DFT results

We ran PBE on Mn3GaN (Pm-3m, cubic) (ferromagnetic) and found that its net magnetic moment μ is 0.57 μ_B/atom. We ran MACE-MPA-0 (machine-learned potential) on TiWAlC (P-6m2, hexagonal) (at p = 8 GPa) and found that its volume is 13.1 A^3/atom. We ran r2SCAN on Cd4TeSeS2 (Cm, monoclinic) and found that its volume is 28.6 A^3/atom. When CuAl2O4 (Fd-3m) (on the lattice of CuGa2O4) is calculated with PBEsol, the average nearest-neighbor distance is 1.972 Å and the avg. NN distance at the Al site (6 neighbors) is 1.963 Å. We ran PBE on Mo2NbN3 (Immm) and found that its volume is 10.4 A^3/atom. We ran PBEsol on Mg3PAs (Pmm2) (remark: doubtful) and found that its mean high-frequency relative permittivity is 8.044. We ran PBE+D3(BJ) on β-Sn3N4 (P6_3/m, hexagonal) and found that its calculated electronic band gap is 0.16 eV. As measured, Sn3N4 (γ, spinel, Fd-3m) has a band gap of 1.6 eV (direct, approximate). We ran r2SCAN on MgGeN2 (P3m1, trigonal) and found that its a is 3.209 Å, its cell length c is 5.353 Å, its crystallographic density Dx is 4.347 g cm⁻³ and its average nearest-neighbor distance is 1.873 Å. In experiments on MgGeN2 (Pna21), the density is 4.41 g/cm³ (X-ray density, X-ray powder diffraction).